At the r2SCAN meta-GGA level, Co3PdPt2 in Amm2 (on the lattice of Co3PdNi2) shows a mean density of states in a window of roughly ±0.2 eV centred on E_F of 0.573 states/eV per atom, an electron spin polarization in an energy window around E_F of -59.98 % and a maximum local spin moment of 2.052 Bohr magnetons.
At the GGA-PBEsol level, AuNiP in P4/nmm (in the unit cell of RhNiP) shows a mean density of states in a window of roughly ±0.2 eV centred on E_F of 0.548 states/eV per atom, an elastic stiffness constant C11 of 406.2 GPa, an elastic stiffness constant C12 of 368.5 GPa, an elastic stiffness constant C13 of 298.2 GPa, an elastic stiffness constant C33 of 486.4 GPa and an elastic stiffness constant C44 of -36.32 GPa.
According to DFT-LDA, Co2AuSn4 in R-3m (at 2.5 GPa) has a mean density of states in a window of roughly ±0.2 eV centred on E_F of 0.508 states/eV per atom.
At the LAK level, Pt5CuP in P4/mmm shows a mean density of states in a window of roughly ±0.2 eV centred on E_F of 0.696 states/eV per atom.
According to GGA-PBEsol, Zn2Sn2BiAsSb2 in P1 (-2.4% axial strain in the [001] direction) has a mean density of states in a window of roughly ±0.2 eV centred on E_F of 0.043 states/eV per atom, a total energy per atom referenced to zero strain of 3.522 meV/atom and a σ (uniaxial, tension positive) of -1.489 GPa.
At the SOGGA level, MoIrCo6 in P4/mmm shows a mean density of states in a window of roughly ±0.2 eV centred on E_F of 1.347 states/eV per atom, an electron spin polarization in an energy window around E_F of 6.83 % and a maximum local spin moment of 1.060 Bohr magnetons.
At the r2SCAN meta-GGA level, Ta4VTi5 in P4/mmm shows a mean density of states in a window of roughly ±0.2 eV centred on E_F of 1.885 states/eV per atom.
According to optB86b-vdW, WN2 in R-3m has a mean density of states in a window of roughly ±0.2 eV centred on E_F of 0.369 states/eV per atom and a mean magnitude of the group velocity on the Fermi surface of 5.070 10⁵ m/s.
At the SCAN level, Pd3Mg in I4/mmm (remark: doubtful: the average over energy may be far from the value at the Fermi level itself, and can even change the other way) shows a mean density of states in a window of roughly ±0.2 eV centred on E_F of 0.665 states/eV per atom.
At the HSE06+D3(BJ) level, GeSeTe in Immm shows a mean density of states in a window of roughly ±0.2 eV centred on E_F of 0.128 states/eV per atom.
According to HSE06 hybrid DFT, La2Li3AlSn4 in P-4m2 has a mean density of states in a window of roughly ±0.2 eV centred on E_F of 0.099 states/eV per atom.
According to N12, Ag9Cu in P4/m (-3% biaxial strain parallel to (100)) has a mean density of states in a window of roughly ±0.2 eV centred on E_F of 0.272 states/eV per atom.